DFT results

When orthorhombic UAu$_2$Al (#62) is calculated with r2SCAN, the Fermi-level DOS including spin-orbit effects is 0.76 per eV per atom.
When monoclinic La$_2$YScS$_4$ (#10) is calculated with r2SCAN, the elastic constant C$_{11}$ is 150 GPa, the elastic constant C$_{12}$ is 42.8 GPa, the elastic constant C$_{13}$ is 78.0 GPa, the elastic constant C$_{22}$ is 149 GPa, the elastic constant C$_{23}$ is 77.7 GPa and the elastic constant C$_{33}$ is 126 GPa.